hexagonal Ga2TeS (space group P-6m2, No. 187) was studied in PBE+D3(BJ), where its lowest optical phonon frequency at Γ (imaginary shown as negative) equals 23.14 cm⁻¹.